First-principles data

## Zr5AgSn3 in P63/mcm, Au substituting for Ag, 1 in 4
PET-OMAD-S (machine-learned potential) results
substitution energy: -0.84 eV

## VIr2Zn in P4/mmm, Ga substituting for Zn, 1 in 8
DFT-HSE06 results
substitution energy: -0.62 eV